Simulation summary

At the r2SCAN level, orthorhombic HfNiP (hafnium nickel phosphide) in Pnma, No. 62 shows a volume of 14 Å³/atom.